First-principles data

Calculations on triclinic RbCrTiV2O8 (P-1) with r2SCAN+U yield a bulk modulus of 154 GPa.
With TASK, we obtain for rhombohedral GaAlSi6As2 (R3m) a calculated excess of the least direct gap over the band gap in TASK of 0.75 eV.
With r²SCAN, we obtain for rhombohedral Si17C18 (R3) an electronic permittivity by r2SCAN of 6.66.
With r2SCAN+U, we obtain for tetragonal Ba2MnO4 (I4/mmm) a volume of 14.6 Å³/atom.
Calculations on triclinic TlBaLaSi3O9 (P-1) with r²SCAN yield a shear modulus of 23 GPa and a Young's modulus of 62 GPa.
Calculations on orthorhombic AgInSe2 (Pmc21) with r2SCAN+rVV10 yield a bulk modulus of 52 GPa. As measured, AgInSe2 (chalcopyrite, I-42d) has a bulk modulus of 42 GPa.
With r²SCAN, we obtain for trigonal CuZnSe2 (P3m1) a volume of 21.5 Å³/atom.
With DD-r2SCANH with spin-orbit coupling, we obtain for SrCdO2 (P3m1) a calculated band gap of 3.49 eV.
Calculations on orthorhombic MgNbB4(011) surface (Pmmm) with r²SCAN yield a work function of 3.79 eV.
With r²SCAN, we obtain for tetragonal Mn6AlSi(113) surface (P4/mmm) a surface energy of 1.99 J/m2.
With r²SCAN, we obtain for monoclinic NbAs2(10-1) surface (C2/m) a work function of 5.11 eV.
Calculations on CoBe3Al2 (P63/mmc) with PBEsol yield a net moment of 0.00 μB/atom.